At the ωB97M-V//ωB97X-D3(BJ) level, dissociative electron attachment to gas-phase IrBr$_{4}$ yielding Br⁻ and IrBr$_{3}$ (remark: not checked against measurements; a ground state's spin is unsure) shows an E$_{th}$ (thermochemical, 0 K) of -1.56 eV.